Q: What does PBEsol ΔSCF on r²SCAN+rVV10 geometries give for a B atom (in BF2; bonded to 2 F, and to 2 O of the surface) of reacted BF3 (split into BF2 (on Hf and O) and F (on Hf)) on bare m-HfO2(001) surface (adsorbed at a surface density of 0.95 × 10¹⁴ per cm²) (remark: its lab check passed, but had no case like this; the surface is metastable, as it has a lower form; other products may be lower)?
A: The binding energy Eb of the boron 1s level with respect to the vacuum level of the surface without adsorbates (calibrated to one measured line) is 199.15 eV.